[r2SCAN+SOC] Hf2MnPd9 (space group P4/mmm): orbital moment of Mn for c-axis magnetisation = 0.016 μ_B, local orbital moment on Mn for spin quantisation along the a axis = 0.016 μ_B
[DFT (r2SCAN)] Ta6W5Ir (space group Immm), 193Ir Mössbauer spectrum: Mössbauer quadrupole splitting of iridium = 0.48 mm/s, electric field gradient (EFG) V_zz at iridium nuclei = 3.08 ×10²¹ V/m², asymmetry parameter of the electric field gradient at Ir = 0.08
[r2SCAN+rVV10 with HSE06 band edges] ordered Mg0.5Hg0.5Te (space group I-42d, No. 122), Hg_i, Δμ at the growth limit of lowest defect ΔH_f (remark: further charges may be stable): energy of defect formation with the Fermi level at the gap centre = 1.08 eV
[r2SCAN+U+rVV10] TlMnGeCl6 (space group P312): theoretical E_g = 0.45 eV
[DFT (r2SCAN)] Sc2HfZr4 (space group R3m): energy above hull (E_hull) = 56 meV atom⁻¹
[r2SCAN+rVV10] TlAgHgTe2 (space group C2/m, No. 12): magnitude of the Hg quadrupole coupling constant = 478 MHz, maximum mercury nuclear quadrupole resonance (NQR) frequency = 240 MHz
[r2SCAN+SOC] Ca3ScNi8 (space group R3m): MAE per unit volume = -0.0027 MJ/m³
[DFT (r2SCAN)] BaFe2C2 (space group I4/mmm, No. 139) (remark: The state that began with all its spins parallel has moments of quite other sizes, and lies 55 meV per spin above this order in r2SCAN, which is far less than in the model. So its spins don't follow the model, and none of these values can be relied on): Curie-Weiss temperature θ_CW = -770 K
[hybrid DFT (HSE06)] BiInSe3 (space group R3m, No. 160), V_Bi: (3-/+) transition level above the valence band = 0.48 eV, (3-/+) transition level below the conduction band = 0.74 eV
[DFT (r2SCAN)] Hf2Nb2Au (space group I4/mmm): electric field gradient (EFG) V_zz at gold nuclei = -22.4 ×10²¹ V/m², asymmetry parameter of the electric field gradient at Au = 0.00, magnitude of the Au quadrupole coupling constant = 297 MHz, maximum gold nuclear quadrupole resonance (NQR) frequency = 148 MHz
[r2SCAN with HSE06 band edges] Ba2LaSbO6 (space group R-3, No. 148), La_Ba, Δμ at the growth limit of lowest defect ΔH_f (remark: further charges may be stable): energy of defect formation with the Fermi level at the gap centre = 0.69 eV
[DFT (r2SCAN)] Ba6Sn2N (space group P21/c, No. 14): theoretical E_g = 0.32 eV
[DFT (r2SCAN)] FeNi4Ir2 (space group C2/m, No. 12), Ir-193 Moessbauer spectrometry: Mössbauer quadrupole splitting of iridium = -0.61 mm/s, electric field gradient (EFG) V_zz at iridium nuclei = -3.46 ×10²¹ V/m², asymmetry parameter of the electric field gradient at Ir = 0.95
[DFT (r2SCAN)] Rb4LiMn3Br12 (space group Im-3m): magnetic Curie temperature = 154 K, mean-field ordering temperature = 262 K, Curie-Weiss temperature θ_CW = 262 K, energy width of the spin-wave spectrum = 61 meV
[hybrid DFT (HSE06)] Cs2NaNiCl6 (space group P-3m1, No. 164): theoretical E_g = 0.23 eV
[DFT (r2SCAN)] Ca4Pu3ZrN8 (space group R-3m): mean energy of the filled plutonium 6d states measured from the valence band edge = -3.31 eV, mean energy of the filled plutonium 5f states measured from the valence band edge = -1.48 eV, mean energy of the filled zirconium 4d states measured from the valence band edge = -3.20 eV
[DFT (r2SCAN)] Cu2Au2Sb (space group P4/mbm, No. 127), Au-197 Moessbauer spectrometry: Mössbauer quadrupole splitting of gold = 1.18 mm/s, electric field gradient (EFG) V_zz at gold nuclei = 10.3 ×10²¹ V/m², asymmetry parameter of the electric field gradient at Au = 0.74
[r2SCAN+SOC] Mn3Ir (space group P4/mmm, No. 123): orbital moment of Ir for c-axis magnetisation = 0.029 μ_B, local orbital moment on Ir for spin quantisation along the a axis = -0.009 μ_B
[r2SCAN+rVV10] LiI (lithium iodide) (space group Fm-3m, No. 225): top Γ-point phonon frequency ν_max with the long-range dipole-dipole (LO-TO) correction = 289 cm-1, long-wavelength LO phonon frequency ω_LO = 289 cm-1
[HSE06+SOC] ordered Mg0.2Hg0.8S (space group I-4m2, No. 119): electrical conductivity per relaxation time σ/τ of the undoped material at 600 K = 0.00054 ×10¹⁸ per Ω m s, electrical conductivity per relaxation time σ/τ of the undoped material at 900 K = 0.020 ×10¹⁸ per Ω m s
[DFT (r2SCAN)] TiNbAu (space group P21/m, No. 11), Au-197 Moessbauer spectrometry: Mössbauer quadrupole splitting of gold = 1.49 mm/s, electric field gradient (EFG) V_zz at gold nuclei = 14.0 ×10²¹ V/m², asymmetry parameter of the electric field gradient at Au = 0.04
[r2SCAN+SOC] Rb2MnTe2 (space group Ibam, No. 72): local orbital moment on Mn for spin quantisation along the a axis = 0.033 μ_B, μ_orb of Mn (spins ∥ b) = 0.032 μ_B
[DFT (r2SCAN)] CaLa3 (space group R-3m, No. 166): electric field gradient (EFG) V_zz at calcium nuclei = -0.90 ×10²¹ V/m², asymmetry parameter of the electric field gradient at Ca = 0.00, magnitude of the Ca quadrupole coupling constant = 0.891 MHz, maximum calcium nuclear quadrupole resonance (NQR) frequency = 0.191 MHz
[r2SCAN+SOC] Sr5Bi2Te2S6 (space group P-3m1, No. 164) (remark: The undoped crystal's own electrons and holes change the coefficient by 10 μV/K or more up to 10¹⁸ per cm³ at 600 K and up to 10¹⁹ at 900 K, and the second set's often at heavier doping and lower temperature too. Those values, of which some even have their sign reversed, hang on the gap, and on giving electrons and holes the same relaxation time. r2SCAN usually makes a gap too narrow. HSE06 gives these bands a gap of 0.61 eV): intrinsic c-axis conductivity per unit relaxation time (σ_c/τ) at room temperature = 1.8e-07 ×10¹⁸ per Ω m s, intrinsic c-axis conductivity per unit relaxation time (σ_c/τ) at T = 600 K = 1.3e-05 ×10¹⁸ per Ω m s
[DFT (r2SCAN)] Ir2PtZn4 (space group Cmmm), 193Ir Mössbauer spectrum: Mössbauer quadrupole splitting of iridium = -1.57 mm/s, electric field gradient (EFG) V_zz at iridium nuclei = -9.37 ×10²¹ V/m², asymmetry parameter of the electric field gradient at Ir = 0.75
[DFT (r2SCAN)] ScCu2Ga on AlGaAs2(001): interface energy = 0.23 J m-2
[DD-RSH-CAM] half-Heusler LiAlGe, H_i: (-/+) transition level above the valence band = 0.13 eV, (-/+) transition level below the conduction band = 0.23 eV
[DFT (r2SCAN)] Cd2Ru(CN)6 (cadmium hexacyanoruthenate(II)) (space group P-31m, No. 162), T/K = 300: lattice thermal conductivity κ_L = 2.6 W/mK, lattice contribution to thermal conductivity in the isotopically pure limit = 2.7 W/mK, phonon thermal conductivity κ_ph in grains of size 100 nm = 1.9 W/mK, thermal diffusivity of the lattice = 1.4 mm²/s, anharmonic phonon line width in % of frequency (heat-capacity-weighted average) = 3.5
[r2SCAN with HSE06 band edges] InNbO4 (indium niobate) (space group C2/m, No. 12), Ni_Nb (remark: further charges may be stable): (+/2+) double donor level above the valence band = 1.13 eV, (+/2+) double donor level below the conduction band = 3.92 eV, (-/+) transition level above the valence band = 1.85 eV, (-/+) transition level below the conduction band = 3.20 eV
[DFT (r2SCAN)] Rh3IrAl4 (space group Pmmm, No. 47): electric field gradient (EFG) V_zz at iridium nuclei = 3.14 ×10²¹ V/m², asymmetry parameter of the electric field gradient at Ir = 0.47, magnitude of the Ir quadrupole coupling constant = 62.0 MHz, maximum iridium nuclear quadrupole resonance (NQR) frequency = 32.1 MHz
[DFT (r2SCAN)] NbCoRuZn (space group F-43m, No. 216) (remark: The state that began with all its spins parallel has moments of quite other sizes, and lies 22 meV per spin above this order in r2SCAN, which is far less than in the model. So its spins don't follow the model, and none of these values can be relied on): AFM ordering temperature (T_N) = 99 K, mean-field ordering temperature = 166 K, slowest magnon speed = 44 km/s
[MS2] LaOs4Sb12 (space group Im-3): formation energy from the elements = -0.24 eV atom⁻¹